DFT results

Task: estimate the HISS result for CdHg2S3 (space group Imm2).
Answer: calculated lowest direct bandgap 1.331 eV

Q: What does r2SCAN give for Rb2TeCl4I2 (space group I4/m)?
A: The crystallographic density Dx is 3.507 g/cm3, the mean distance to the closest neighbouring atom is 2.841 Å, the lattice constant a is 7.742 Å, the lattice constant c is 10.97 Å and the ⟨d⟩ from the Rb site to its 12 NNs is 3.903 Å.

Q: What does PET-OMAD-S (machine-learned potential) give for SiGe (space group Fmmm) (under 1 GPa)?
A: The lowest zone-center optical phonon frequency (negative if imaginary) is 105.9 1/cm.

Q: What does PBEsol give for elemental tantalum (Ta) (space group Im-3m)?
A: The electron-phonon coupling constant λ is 0.949 and the electron MFP at 300 K is 3.649 nm.
Experimentally, Ta (Im-3m) has an electron–phonon coupling constant of 0.73 (tunnelling).

Task: estimate the HSE06 result for MgPd4Zn2Ga (space group P4/mmm) (remark: without LO-TO splitting).
Answer: ω_max(Γ) 278 1/cm

Q: What does PET-MAD-S 1.6 (machine-learned potential) give for RbKScF5 (space group Pmmm)?
A: The cell volume per atom is 19.2 Å³/atom.

Q: What does HSE06 give for Ag2ScGe (space group P4/mmm) (remark: doubtful)?
A: The average Fermi velocity is 6.000 10⁵ m/s.

Q: What does r2SCAN give for TiZr2Si2 (space group P4/mbm)?
A: The near-Fermi-level density of states (DOS, window half-width ≈ 0.2 eV) is 0.930 states/eV per atom.

Task: estimate the v2-sregTM result for TmBi2O4Br (space group P4/mmm) (+0.75% biaxial strain in the (001) plane).
Answer: near-Fermi-level density of states (DOS, window half-width ≈ 0.2 eV) 0.646 states/eV per atom, spin polarisation in the vicinity of the Fermi level -100 % and maximum site-projected spin moment 1.913 μB

Task: estimate the r2SCAN result for PdCuSc2 (space group Fm-3m).
Answer: C44 44.51 GPa, Poisson's ratio from the Hill-averaged bulk and shear moduli 0.336, polycrystalline longitudinal sound velocity 5.090 km/s, polycrystalline transverse sound velocity 2.532 km/s and Debye characteristic temperature from elastic data 325.5 K

Q: What does HSE06 give for zinc blende cadmium monoxide (remark: doubtful: it includes the strain energy of another functional's geometry)?
A: The E_form is -1.02 eV atom⁻¹.
Measurements on CdO (monteponite, Fm-3m) find a formation enthalpy of -258.2 kJ/mol.

Q: What does PBEsol give for VNi5 (space group Cmmm)?
A: The K0 is 238 GPa.